DFT results

At the r2SCAN level, the neutral N interstitial in Mo1 Nb1 Pt14 (#123) (32 atoms/cell) shows a near-Fermi-level density of states (DOS, window half-width ≈ 0.4 eV) of 0.778 states/eV per atom. At the r2SCAN+D3(BJ)-ATM level, a neutral In vacancy (12-fold site) in In6 Pd5 (#12) (33 atoms/cell) shows a near-Fermi-level density of states (DOS, window half-width ≈ 0.4 eV) of 0.355 states/eV per atom. At the PBEsol level, Ga1 Hf1 V1 (#74) (remark: doubtful: it relaxed to a cell whose proportions differ from the given one's by over 8%) shows a near-Fermi-level density of states (DOS, window half-width ≈ 0.4 eV) of 0.904 states/eV per atom. At the HISS level, a neutral Cu vacancy in Bi1 Cu1 Ge1 Y2 (#194) (30 atoms/cell) shows a near-Fermi-level density of states (DOS, window half-width ≈ 0.4 eV) of 0.115 states/eV per atom. According to HSE06, Al substituting for Ge (site 1 of 2) in Ge1 Ti2 (#157) (on 1 of 9 sublattice sites) has a near-Fermi-level density of states (DOS, window half-width ≈ 0.4 eV) of 0.490 states/eV per atom. According to r2SCAN, Hg substituting for In in Ga2 In1 (#227) (on 1 of 8 sublattice sites) (remark: doubtful) has a near-Fermi-level density of states (DOS, window half-width ≈ 0.4 eV) of 0.423 states/eV per atom. According to HSE06, Bi1 P1 S1 (#62) has a near-Fermi-level density of states (DOS, window half-width ≈ 0.4 eV) of 0.058 states/eV per atom. At the r2SCAN+SOC level, P substituting for C (site 2 of 4) in C8 Nb1 Ta3 Ti4 (#12) (doped with 12.5% phosphorus) shows a near-Fermi-level density of states (DOS, window half-width ≈ 0.4 eV) of 0.343 states/eV per atom. According to BEEF-vdW, a neutral Ga vacancy in Cu3 Ga2 Y1 (#65) (36 atoms/cell) has a near-Fermi-level density of states (DOS, window half-width ≈ 0.4 eV) of 0.411 states/eV per atom. According to PBEsol+SOC, rock-salt TiN (Fm-3m) has a near-Fermi-level density of states (DOS, window half-width ≈ 0.4 eV) of 0.416 states/eV per atom. At the optB88-vdW level, Au2 Mg3 Zn1 (#123) shows a near-Fermi-level density of states (DOS, window half-width ≈ 0.4 eV) of 0.273 states/eV per atom. According to r2SCAN+SOC, Ga substituting for Sn in CaPtSn (P31m) (1 in 9) has a near-Fermi-level density of states (DOS, window half-width ≈ 0.4 eV) of 0.435 states/eV per atom. According to PBEsol, Ag substituting for Zn in Sr1 Zn2 (#191) (on 1 of 24 sublattice sites) has a near-Fermi-level density of states (DOS, window half-width ≈ 0.4 eV) of 0.688 states/eV per atom. At the MS-B86bl level, a neutral Pt vacancy in Nb1 Pt1 Ru2 (#123) (32 atoms/cell) shows a near-Fermi-level density of states (DOS, window half-width ≈ 0.4 eV) of 0.770 states/eV per atom. At the PBEsol level, HfNb4MoN6 (R3) shows a near-Fermi-level density of states (DOS, window half-width ≈ 0.4 eV) of 0.221 states/eV per atom, a Hill shear modulus of 204.3 GPa, a Hill-averaged Young's modulus of 509.6 GPa, a C11 of 599.5 GPa, a C12 of 222.9 GPa and a C13 of 182.1 GPa. According to HSE06, As substituting for Ni (11-fold site) in Ge1 Ni2 (#194) (on 1 of 24 sublattice sites) has a near-Fermi-level density of states (DOS, window half-width ≈ 0.4 eV) of 0.316 states/eV per atom. At the r2SCAN+rVV10 level, a neutral S vacancy (next to 3 Pb) in PbSnS2 (P3m1) (36-atom cell) shows a near-Fermi-level density of states (DOS, window half-width ≈ 0.4 eV) of 0.106 states/eV per atom. At the r2SCAN+D3(BJ) level, neutral antisite Ag on the Pt sublattice in Ag2 Ba4 Pt1 (#2) (35 atoms/cell) shows a near-Fermi-level density of states (DOS, window half-width ≈ 0.4 eV) of 0.626 states/eV per atom. At the r2SCAN level, Y substituting for In (11-fold site) in In3 Pd2 (#164) (on 1 of 18 sublattice sites) shows a near-Fermi-level density of states (DOS, window half-width ≈ 0.4 eV) of 0.289 states/eV per atom. According to OFR2, a neutral Sn vacancy (3-fold site) in Bi2 P1 Sn4 (#166) (28 atoms/cell) has a near-Fermi-level density of states (DOS, window half-width ≈ 0.4 eV) of 0.489 states/eV per atom. According to HSE06, Sb substituting for As (4-fold site) in As3 Ca2 Rh4 Ti1 (#115) (on 1 of 9 sublattice sites) has a near-Fermi-level density of states (DOS, window half-width ≈ 0.4 eV) of 0.428 states/eV per atom. At the HSEsol level, Mg3Y3PtAgAl (P-6) shows a near-Fermi-level density of states (DOS, window half-width ≈ 0.4 eV) of 0.495 states/eV per atom. According to r2SCAN-L, P substituting for Se in Th3P4-type La3Se4 (doped with 6.25% phosphorus) has a near-Fermi-level density of states (DOS, window half-width ≈ 0.4 eV) of 0.717 states/eV per atom. At the LDA level, Sb substituting for S in Pt2 S1 Se5 Ta1 (#156) (on 1 of 4 sublattice sites) shows a near-Fermi-level density of states (DOS, window half-width ≈ 0.4 eV) of 0.321 states/eV per atom. According to PBEsol, Se substituting for Sb (site 2 of 2) in As1 Sb3 Sc4 (#65) (on 1 of 12 sublattice sites) has a near-Fermi-level density of states (DOS, window half-width ≈ 0.4 eV) of 0.235 states/eV per atom. At the LDA level, TiTaCo2Al4 (P4mm) shows a near-Fermi-level density of states (DOS, window half-width ≈ 0.4 eV) of 0.696 states/eV per atom. At the r2SCAN+D3(BJ) level, Ir2 Lu2 O7 (#227) shows a near-Fermi-level density of states (DOS, window half-width ≈ 0.4 eV) of 0.435 states/eV per atom. According to AM05, Au2 Ba3 Cu1 Mg3 (#189) has a near-Fermi-level density of states (DOS, window half-width ≈ 0.4 eV) of 0.688 states/eV per atom. At the HSE06 level, NbAu2 (P6/mmm) shows a near-Fermi-level density of states (DOS, window half-width ≈ 0.4 eV) of 0.238 states/eV per atom. According to rVV10, a neutral Se vacancy in As3 Se2 (#166) (35 atoms/cell) has a near-Fermi-level density of states (DOS, window half-width ≈ 0.4 eV) of 0.403 states/eV per atom. According to PBEsol+SOC, Ca1 Gd1 Mg6 (#187) has a near-Fermi-level density of states (DOS, window half-width ≈ 0.4 eV) of 1.070 states/eV per atom, a largest local magnetic moment (spin contribution) of 6.934 μ_B and a maximum absolute site-resolved orbital moment m_orb of 0.075 μ_B. According to r2SCAN+SOC, Cu2 Ge1 Hg1 Se2 Te2 (#42) has a near-Fermi-level density of states (DOS, window half-width ≈ 0.4 eV) of 0.126 states/eV per atom.